DFT results

We ran r²SCAN+rVV10 on the La-Co-Ir compound La$_6$Co$_2$Ir (P-31m) and found that its bulk modulus B is 20.2 GPa.

We ran r²SCAN on scandium vanadium phosphide (ScVP) (Pnma) and found that its bulk modulus B is 136 GPa.

When ordered AlSb$_{0.5}$As$_{0.5}$ (P-4m2) is calculated with r²SCAN+rVV10, the bulk modulus B is 65.9 GPa.

We ran r²SCAN on calcium gallium rhodium oxide (Ca$_2$GaRhO$_5$) (Cmc2$_1$) and found that its bulk modulus B is 101 GPa.

We ran r²SCAN on hafnium iridium aluminum germanide (Hf$_3$IrAl$_3$Ge$_2$) (P-62m) and found that its bulk modulus B is 141 GPa.

When ordered AgSe$_{0.5}$S$_{1.5}$ (Cc) is calculated with r²SCAN, the bulk modulus B is 28.6 GPa.

When the Ca-Y-Mg compound Ca$_2$Y$_3$Mg$_2$ (Cmmm) is calculated with r²SCAN, the bulk modulus B is 27.4 GPa.

When Sr$_2$Mg(BO$_3$)$_2$ (C2/m) is calculated with r²SCAN, the bulk modulus B is 102 GPa.